Simulation summary

| compound | space group | case | theory | remark | result | experimental value |
|---|---|---|---|---|---|---|
| hexagonal Ta2CN | P63/mmc, No. 194 | - | r2SCAN | - | density 14.75 g/cm³; cohesive energy 8.03 eV/atom; states at Fermi level 0.39 per eV per atom | - |
| monoclinic Sr2Sb2O2S3 | C2, No. 5 | - | a learned potential, harmonic, on a structure that the potential relaxed and DFT didn't | - | lowest optical phonon at Γ (negative if imaginary) by a learned potential 66 cm⁻¹; highest phonon at Γ without the LO shift by a learned potential 649 cm⁻¹; lowest phonon among the waves that double the cell (negative if imaginary) by a learned potential 27 cm⁻¹; most imaginary phonon (negative, or 0 if there is none) by a learned potential 0 cm⁻¹; top of the phonon spectrum by a learned potential 656 cm⁻¹; mean phonon frequency by a learned potential 213 cm⁻¹ | - |
| cubic Tl4Mn3Cl12 | Im-3m, No. 229 | - | r2SCAN | - | volume 25.7 Å³ per atom | - |
| tetragonal LiF3 | I-4m2, No. 119 | no spin | PBE | - | energy of formation -1.42 eV per atom | - |
| cubic RbMnF3 | - | - | r²SCAN with spin-orbit coupling in second variation | - | orbital moment of the most magnetic atom in r2SCAN 0.000 μB | - |
| Cr5GaGe2 | I4/mcm | - | r2SCAN | - | largest atomic moment 3.11 μB; magnetisation 0.00 T; size of the spin polarisation at Fermi level 0.0 %; lead of parallel spins over the best other order -363 meV per magnetic atom | - |
| monoclinic ZnIn2S4 | Pc, No. 7 | - | r²SCAN+rVV10 | - | theoretical band gap 2.07 eV | ZnIn2S4 (phase not stated): band gap 2.96 eV (single crystal, 80 K, cathodoluminescence) |
| hexagonal LiAlO2 | P63mc, No. 186 | - | HSE06 | - | theoretical least direct gap 8.44 eV; density 3.39 g/cm³; energy above competing phases 39 meV/atom | LiAlO2 (phase not stated): density 2.55 g/cm³ |
| trigonal HfMnSb2 | P-3m1, No. 164 | - | r2SCAN | - | largest atomic moment 4.07 μB; magnetisation 0.53 T; size of the spin polarisation at Fermi level 10 %; lead of parallel spins over the best other order 18 meV per magnetic atom | - |
| monoclinic FeTiBr4 | P2/m, No. 10 | - | r²SCAN+U | the magnetic order is undecided | largest atomic moment 3.63 μB; magnetisation 0.14 T; lead of parallel spins over the best other order -17 meV per magnetic atom | - |
| cubic FeF3 | Fd-3m, No. 227 | - | r2SCAN | - | density 2.71 g/cm³; energy above competing phases 35 meV/atom; cohesive energy 4.41 eV/atom | FeF3 (R-3c): cohesive energy 4.25 eV per atom (heats of formation); FeF3 (hexagonal): density 3.52 g/cm³ |
| tetragonal RbNaO | P4/nmm, No. 129 | - | rev-vdW-DF2 | - | energy of formation -1.21 eV per atom | - |
| hexagonal BaAuPb | P63/mmc, No. 194 | - | r2SCAN | - | density 9.57 g/cm³; cohesive energy 3.48 eV/atom; states at Fermi level 0.22 per eV per atom | - |
| orthorhombic MnBe3 | Cmmm, No. 65 | no spin | PBE | - | theoretical band gap 0.00 eV | - |
| rhombohedral AcBiFe2O6 | R3, No. 146 | - | r²SCAN+rVV10, an upper bound | - | depth of the polar well 27.9 meV per atom; barrier to reversing the polarisation 27.9 meV per atom | - |
| tetragonal LuCo4B4 | P42/n, No. 86 | - | r2SCAN | - | energy of formation -0.44 eV per atom | - |
| trigonal Li4Co3CrO8 | P3m1, No. 156 | - | r²SCAN+U | - | largest atomic moment 2.37 μB; magnetisation 0.00 T; lead of parallel spins over the best other order -102 meV per magnetic atom | - |
| monoclinic Na5Rh2OsO8 | C2/m, No. 12 | - | r2SCAN | - | volume 11.0 Å³ per atom | - |
| monoclinic CoO2 | C2/m, No. 12 | - | r2SCAN | - | theoretical least direct gap 0.30 eV | - |
| monoclinic Ca2Pd2In | C2/c, No. 15 | - | r2SCAN | - | theoretical band gap once filled with H 0.00 eV | - |
| rhombohedral LiSnBr3 | R3c, No. 161 | - | r²SCAN+rVV10 | - | density 4.22 g/cm³; energy above competing phases 25 meV/atom; cohesive energy 3.08 eV/atom | - |
| SO2 | Aea2 | - | diffusion Monte Carlo on cohesion (with LDA's fixed nodes) | - | cohesive energy by diffusion Monte Carlo 3.76 eV per atom | - |
| rhombohedral CdCrF6 | R-3, No. 148 | - | r2SCAN | - | bulk modulus 24 GPa | - |
| cubic Co3As2O6 | I-43m, No. 217 | gap: HSE06, wavelength: 589, thickness: 500 | r²SCAN+U with independent particles and HSE06's gap | - | electronic permittivity by independent particles 3.52 | - |